Computed values

r2SCAN run on CuGaAl2O5 in No. 31 finished: computed least direct gap = 2.20 eV
r2SCAN run on TiPdAu3 in No. 8 finished: formation energy = -0.43 eV per atom
r2SCAN run on H2Si2O3 in P321 finished: bulk modulus = 10 GPa
HSE06 run on Rb7InGe8Te12 in No. 146 finished: computed band gap = 1.95 eV
r2SCAN run on HfNi6Si in No. 123 finished: shear modulus = 95 GPa, Young's modulus = 249 GPa
r²SCAN+U run on Mo2Si2O7 in C2/m finished: bulk modulus = 179 GPa
r2SCAN run on Ni5Pt7 in No. 123 finished: density = 16.97 g/cm³, energy above competing phases = 10 meV/atom, cohesive energy = 5.37 eV/atom, states at Fermi level = 0.97 per eV per atom
AFQMC on cohesion (against r²SCAN) run on MgSi(BO3)2 in No. 148 finished: correction by AFQMC to the cohesive energy = -0.03 eV per atom
r2SCAN run on HfTi10MnB24 in No. 65 finished: density = 5.19 g/cm³, energy above competing phases = 21 meV/atom, cohesive energy = 6.72 eV/atom, states at Fermi level = 0.09 per eV per atom
r2SCAN run on Cs2Ag4CdFe6F26 in No. 12 finished: volume = 15.3 Å³ per atom
r2SCAN run on PtTi2O6 in No. 14 finished: density = 6.78 g/cm³, energy above competing phases = 12 meV/atom, cohesive energy = 5.98 eV/atom
PBEsol run on L21 Fe2CrGa in No. 225 finished: largest atomic moment = 1.07 μB, magnetisation = 0.26 T, size of the spin polarisation at Fermi level = 96 %, lead of parallel spins over the best other order = 7 meV per magnetic atom [experimental value: saturation moment per atom 0.65 μB (L2_1)]